Computed values

When the (101) face of Sr₅InGe₂ in #140 (a half-occupied layer of Sr termination above a half-occupied layer of In, a half-occupied layer of Sr and Ge) is calculated with DFT-r2SCAN, the surface energy γ is 0.71 J/m2.